Within r²SCAN+rVV10, the Re(0001)–ilmenite-type ZnTiO₃(0001) interface (remark: this method failed a lab check: a work of adhesion's change between two substrates) is found to have a work of separation of 1.34 J/m², a work of adhesion (at most twice the metal's surface energy) of 1.34 J/m² and a contact angle of 126 degrees. Within r²SCAN+rVV10, the hexagonal AgAlO₂(112̄0)/hexagonal AlN(101̄0) interface is found to have a work of separation of 2.45 J/m², a shortest distance across of 1.83 Å and an interface dipole of -0.68 eV. Pnma CoB(210) on Im-3m Nb(110) was studied in r²SCAN+rVV10, where its work of separation equals 4.94 J/m², its shortest distance across equals 2.16 Å and its contact potential equals 0.66 eV. the cubic SrN₂O₆(110)/SiC(110) (F4̄3m) interface was studied in r²SCAN+rVV10, where its work of separation equals 1.17 J/m², its shortest distance across equals 1.49 Å and its interface dipole equals -1.27 eV. the tetragonal Mn₂Au(103)/trigonal PtSe₂(0001) interface was studied in r²SCAN+rVV10, where its work of separation equals 1.31 J/m², its shortest distance across equals 2.46 Å and its contact potential equals -0.45 eV. the cubic Al(111)/hexagonal ZrNi₃(101̄1) interface was studied in r²SCAN+rVV10, where its work of separation equals 4.65 J/m², its shortest distance across equals 2.32 Å and its contact potential equals -0.52 eV. Within r²SCAN+rVV10, the tetragonal BaAu₂O₄(110)/rhombohedral InF₃(0001) interface is found to have a work of separation of 0.98 J/m², a shortest distance across of 1.99 Å and an interface dipole of 0.68 eV. Within r²SCAN+rVV10, the tetragonal AlInP₂(112) [zincblende (110)]/cubic KHgF₃(110) interface is found to have a work of separation of 1.79 J/m², a shortest distance across of 1.64 Å and an interface dipole of -0.27 eV. Within r²SCAN+rVV10, Pm-3m Ca3BiN(100) on I-42d SiO2(001) is found to have a work of separation of 2.10 J/m², a shortest distance across of 1.67 Å and an interface dipole of -1.66 eV. Within r²SCAN+rVV10, the tetragonal WSi₂(101)/rhombohedral LiTaO₃(112̄0) interface (remark: this method failed a lab check: work of separation) is found to have a work of separation of 1.35 J/m². Within r²SCAN+rVV10, the hexagonal MoC(101̄0)/hexagonal CdSe(112̄0) interface (remark: this method failed a lab check: work of separation) is found to have a work of separation of 0.95 J/m². Within r²SCAN+rVV10, the cubic Cu₃Au(100)/hexagonal NiSb(101̄1) interface is found to have a work of separation of 2.81 J/m², a shortest distance across of 2.29 Å and a contact potential of 0.02 eV. P4/nmm BaZrN2(001) on F-43m TaRuSb(110) was studied in r²SCAN+rVV10, where its work of separation equals 1.67 J/m², its shortest distance across equals 2.00 Å and its interface dipole equals -3.69 eV. Within r²SCAN+rVV10, the hexagonal ZrTe(101̄0)/hexagonal Ti₂AlC(0001) interface is found to have a work of separation of 2.73 J/m², a shortest distance across of 2.68 Å and a contact potential of -0.24 eV. Cmcm ZrSi2(001) on P63/mmc C(0001) was studied in r²SCAN+rVV10, where its work of separation equals 0.37 J/m², its shortest distance across equals 3.45 Å and its contact potential equals 0.14 eV. Within r²SCAN+rVV10, the hexagonal NbAu₂(101̄0)/triclinic HfZrO₄(110) [baddeleyite (110)] interface (remark: this method failed a lab check: work of separation) is found to have a work of separation of 2.51 J/m². Within r²SCAN+rVV10, Pnma NiGe(001) on P63/mmc Hf3Al3C5(0001) is found to have a work of separation of 2.42 J/m², a shortest distance across of 2.36 Å and a contact potential of 1.26 eV. Within r²SCAN+rVV10, the cubic PbF₂(110)/tetragonal CaHI(001) interface is found to have a work of separation of 0.19 J/m², a shortest distance across of 3.44 Å and an interface dipole of -0.07 eV. the Nb(110)–CrB-type VB(111) interface was studied in r²SCAN+rVV10 (remark: this method failed its lab check), where its work of separation equals 4.82 J/m², its work of adhesion (at most twice the metal's surface energy) equals 4.82 J/m² and its contact angle equals 19 degrees. Within r²SCAN+rVV10, the tetragonal TiAl₃(001)/cubic NaBr(100) interface (remark: this method failed a lab check: work of separation) is found to have a work of separation of 0.36 J/m². Au(111) on HfO2(−111) (baddeleyite structure) was studied in r²SCAN+rVV10 (remark: this method failed a lab check: a work of adhesion's change between two substrates), where its work of separation equals 0.77 J/m², its work of adhesion (at most twice the metal's surface energy) equals 0.77 J/m² and its contact angle equals 112 degrees. Within r²SCAN+rVV10, the orthorhombic ScAlN₂(110) [wurtzite (10-10)]/tetragonal LaSF(001) interface is found to have a work of separation of 0.98 J/m², a shortest distance across of 2.42 Å and an interface dipole of -1.45 eV. the orthorhombic BaZnOS(010)/orthorhombic InSbS₃(001) interface was studied in r²SCAN+rVV10, where its work of separation equals 0.33 J/m², its shortest distance across equals 2.85 Å and its interface dipole equals -0.21 eV. Within r²SCAN+rVV10, P213 FeSi(100) on Fm-3m SrTe(100) is found to have a work of separation of 1.03 J/m², a shortest distance across of 2.74 Å and an interface dipole of 1.09 eV. the tetragonal NbGa₃(001)/orthorhombic Sr₂Nb₂O₇(010) interface was studied in r²SCAN+rVV10 (remark: this method failed a lab check: work of separation), where its work of separation equals 0.93 J/m². P-3m1 PtSe2(0001) on P-3m1 PtS2(0001) was studied in r²SCAN+rVV10 (remark: this method failed a lab check: work of separation), where its work of separation equals 0.37 J/m². Within r²SCAN+rVV10, the cubic Mg₃NF₃(100)/tetragonal Ba₂SnO₄(001) interface is found to have a work of separation of 2.09 J/m², a shortest distance across of 1.97 Å and an interface dipole of 0.88 eV. the cubic Cu(111)/trigonal BaSb₂O₆(112̄0) interface was studied in r²SCAN+rVV10 (remark: this method failed a lab check: work of separation), where its work of separation equals 1.53 J/m². the hexagonal WC(101̄0)/tetragonal BaSrTi₂O₆(110) [perovskite (100)] interface was studied in r²SCAN+rVV10 (remark: this method failed a lab check: work of separation), where its work of separation equals 1.32 J/m². Within r²SCAN+rVV10, the Ta(110)–Ti-terminated tetragonal perovskite-type PbTiO₃(100) interface (remark: this method failed its lab check) is found to have a work of separation of 2.50 J/m², a work of adhesion (at most twice the metal's surface energy) of 2.50 J/m² and a contact angle of 97 degrees. Within r²SCAN+rVV10, Fm-3m Al(100) on F-43m TiPtGe(100) (remark: this method failed a lab check: work of separation) is found to have a work of separation of 2.74 J/m². Within r²SCAN+rVV10, the monoclinic TaSb₂(201̄)/hexagonal BN(0001) interface (remark: this method failed a lab check: work of separation) is found to have a work of separation of 0.34 J/m².